Computed values

crystal; space group; case; functional; result; expt.
ordered Mg0.25Cd0.375Zn0.375O; P3m1; substitutional Au impurity at the Mg site (site 2 of 2), 16.7% Au doping; DFT-PBEsol; "lattice constant a 3.380 Å; lattice constant c 21.96 Å; mean distance from the doped site to its 4 nearest neighbours 2.219 Å; change in volume per atom 1.183 %"; -
ordered InP0.75As0.25; R-3m; -; DFT-PBEsol; "lattice constant a 3.891 Å; lattice constant c 38.26 Å"; -
ZrMoS4 (zirconium molybdenum sulfide); R3m; substitutional Ta impurity at the Zr site, substitution level 1/4; r²SCAN+D3(BJ); "lattice constant a 3.334 Å; lattice constant c 36.49 Å; mean distance from the doped site to its 6 nearest neighbours 2.446 Å; change in volume per atom -1.788 %"; -
rock-salt SnTe; Fm-3m; -; DFT-PBEsol; lattice constant a 6.289 Å; a = 6.327 Å (NaCl type, tin-saturated)
HfZrTiN3 (hafnium zirconium titanium nitride); P3m1; -; DFT (LDA); "lattice constant a 3.117 Å; lattice constant c 15.17 Å"; -
Ga4Se3S; P3m1; Hg substituting for Ga (site 2 of 4), 1 in 16; PBE+D3(BJ); "lattice constant a 3.767 Å; lattice constant c 15.66 Å; mean distance from the doped site to its 4 nearest neighbours 2.570 Å; change in volume per atom -0.087 %"; -
Ge-I; -; Sn on a lattice site, substitution level 1/32; DFT (r2SCAN); "lattice constant a 5.703 Å; mean distance from the doped site to its 4 nearest neighbours 2.598 Å; change in volume per atom 1.446 %"; -
ordered Hf0.5Zr0.5; P-6m2; substitutional Ta impurity at the Hf site, 8.33% Ta doping; DFT-PBE; "lattice constant a 3.204 Å; lattice constant c 5.109 Å; mean distance from the doped site to its 12 nearest neighbours 3.148 Å; change in volume per atom -0.897 %"; -